Calculated properties

[DFT-PBEsol] SnHgSeTe (Pmm2), -2% uniaxial strain along [001]: DOS within ~0.2 eV of EF = 0.225 states/eV per atom, average vF = 7.066 10⁵ m/s, energy relative to the unstrained structure = 1.082 meV per atom, σ_uniaxial (tensile > 0) = -0.704 GPa
[DFT-PBE] Hf₂ZrSe₄Te₂ (C2/m), (100) biaxial strain, ε = +1.5% (remark: doubtful): DOS within ~0.2 eV of EF = 0.134 states/eV per atom
[DFT-PBEsol] MgAl₂ (I4/mmm), at 4 GPa: DOS within ~0.2 eV of EF = 0.386 states/eV per atom, average vF = 10.70 10⁵ m/s
[DFT (LDA)] PbSi₄C₄Sn (P3m1), (0001) biaxial strain, ε = +0.8%: DOS within ~0.2 eV of EF = 0.177 states/eV per atom, energy relative to the unstrained structure = 2.168 meV per atom, mean biaxial stress (tension positive) = 2.936 GPa
[revPBE] Ta (Im-3m): DOS within ~0.2 eV of EF = 1.371 states/eV per atom, average vF = 5.753 10⁵ m/s
[DFT (LDA)] RuCuBC (Amm2): DOS within ~0.2 eV of EF = 0.439 states/eV per atom, average vF = 3.561 10⁵ m/s
[DFT (LDA)] Co₂GaSn (P4/mmm), at 3 GPa (remark: doubtful: the average over energy may be far from the value at the Fermi level itself, and can even change the other way): DOS within ~0.2 eV of EF = 0.461 states/eV per atom, spin polarisation near the Fermi level = 10.54 %
[DFT-PBE] NbPb₂CGe₂ (P3m1): DOS within ~0.2 eV of EF = 0.522 states/eV per atom